Ag7Zn2Al3 [P2/m]; r2SCAN; width of the energy range where the principal components of Re ε differ in sign 0.00 eV; mean imaginary dielectric constant ε₂ due to interband transitions at wavelengths of 800 to 2500 nm 52
B5H11 [P21/c]; r²SCAN+rVV10 shifted to the HSE06 gap; n (E ∥ b, λ = 589 nm) 1.61; refractive index along c* at a wavelength of 589 nm 1.68; refractive index along the a axis at 589 nm 1.72
TlHg2InF8 [P-1]; r2SCAN; first-neighbor distance r(In–F) 2.05 angstrom; first-neighbor distance r(Hg–F) 2.12 angstrom; first-neighbor distance r(Tl–F) 2.65 angstrom
CsSnF5 [P4/mmm]; r2SCAN; electron band mass 0.73 m_0
BaRhSn3 [I4mm]; r2SCAN; 450 nm reflectance 49 %; 550 nm reflectance 47 %; 633 nm reflectance 49 %; 650 nm reflectance 50 %
Ta2Pt2GaAl [Pm]; r2SCAN; Ta 5d PDOS per atom integrated over occupied states 3.8; centroid of the occupied Ta 5d PDOS (E_VBM = 0) -2.33 eV; Pt 5d PDOS per atom integrated over occupied states 8.7; centroid of the occupied Pt 5d PDOS (E_VBM = 0) -4.44 eV; Ga 4s PDOS per atom integrated over occupied states 1.2; centroid of the occupied Ga 4s PDOS (E_VBM = 0) -6.52 eV
LaIrInGa4 [P4/mmm]; r2SCAN; NN Ga–Ga separation 2.59 angstrom; first-neighbor distance r(Ir–Ga) 2.60 angstrom; first-neighbor distance r(In–Ga) 3.16 angstrom; first-neighbor distance r(La–Ga) 3.16 angstrom
Sr7Y6SeF30 [R-3]; r²SCAN+SOC; valence-band split-off energy 0.27 eV; spin splitting of the valence band 0.00 meV; valence-band linear Rashba/Dresselhaus spin-splitting coefficient 0.00 eV Å; spin splitting of the conduction band 0.00 meV; CB spin-splitting coefficient α 0.00 eV Å